DFT results

Q: What does DFT (LDA) give for MoFePt2 (P4/mmm) (remark: doubtful)?
A: The MAE (positive for easy axis) is 0.070 meV/atom and the magnetocrystalline anisotropy constant K (K > 0 for an easy axis) is 0.813 MJ/m³.

Q: What does DFT-PBEsol give for Pt2Co (I4/mmm) (remark: doubtful)?
A: The MAE (positive for easy axis) is -0.474 meV/atom and the magnetocrystalline anisotropy constant K (K > 0 for an easy axis) is -5.574 MJ/m³.

Task: estimate the DFT (LDA) result for NiPtCo4 (P6/mmm, #191) (remark: doubtful).
Answer: MAE (positive for easy axis) -0.509 meV/atom and magnetocrystalline anisotropy constant K (K > 0 for an easy axis) -7.367 MJ/m³